Calculated properties

DFT-PBEsol run on a single Si adatom on Hf(0001) finished: adatom–Hf bond length (shortest) at the lowest-barrier diffusion transition state = 2.56 Å, zTS − z_top(clean) for the lowest-barrier hop = 1.73 Å, size of the adatom's Hirshfeld spin moment at the activated state of the easiest hop = 0.00 μB
ωB97M-V//ωB97X-D3(BJ) run on gaseous W(C2Me2)(CO)5, name: (2-butyne)pentacarbonyltungsten finished: W(5d) character of the hole left by vertical ionisation = 54 %, C(2p) character of the hole left by vertical ionisation = 25 %, O(2p) character of the hole left by vertical ionisation = 17 %, r_rms of the orbital vacated on vertical ionisation = 2.0 Å
transition-state theory with Eckart tunneling on CCSD(T)//ωB97X-D3(BJ) run on homogeneous gas-phase protolytic reaction between Si(NH2)3(OCH3) and NH3 producing Si(NH2)4 and CH3OH (remark: the same calculation in ωB97M-V missed its lab check on rates) finished: log₁₀[k∞(100 °C)/(cm³ molec⁻¹ s⁻¹)] = -31.4, log₁₀[k∞(200 °C)/(cm³ molec⁻¹ s⁻¹)] = -27.9, log₁₀[k∞(300 °C)/(cm³ molec⁻¹ s⁻¹)] = -25.5, log₁₀[k∞(400 °C)/(cm³ molec⁻¹ s⁻¹)] = -23.8
ωB97X-D3(BJ) run on WCl4···GeH3Cl product complex formed by gas-phase abstraction from WCl5 by GeH3, triplet finished: tungsten–chlorine distance for the bond that the reaction cleaves = 2.62 Å, W–Cl Mayer BO (bond cleaved in the reaction) = 0.36, distance between the Ge and Cl atoms that become bonded in the reaction = 2.21 Å, Mayer bond order (MBO) of the Ge–Cl bond created during the reaction = 0.82